Calculations on KU2O6 in P212121 with r2SCAN+U yield a ρ of 6.66 g/cm³ and an energy relative to competing phases of 37 meV/atom.
With r2SCAN, we obtain for Tm3YC2O2 in R3m a ΔHf of -2.03 eV per atom.
With PBEsol, quasi-harmonic to first order, we obtain for RbLiCd3S4 in R3m a PBEsol linear thermal expansion coefficient along the c axis at 300 K of 14.6 ×10⁻⁶ K⁻¹.
Calculations on Ni2FeSbO6 in R-3 with r2SCAN+U yield a volume of 10.5 Å3/atom.
With r2SCAN, we obtain for GdBiSc2O6 in P21/m a ρ of 7.17 g/cm³, an energy relative to competing phases of 33 meV/atom and a cohesive energy of 6.31 eV per atom.
With r2SCAN, we obtain for EuIr3B in Fd-3m a bulk modulus of 150 GPa.
With r2SCAN, we obtain for CoRuF8 in C2/m a ρ of 4.09 g/cm³ and a cohesive energy of 3.73 eV per atom.
Calculations on pyrite-type cobalt phosphosulfide with PBE yield a ρ of 5.10 g/cm³ and a cohesive energy of 4.43 eV per atom. Experiment gives CoPS (pyrite-type derivative) a density of 5.08 g/cm³ (298 K, tetragonal, X-ray density).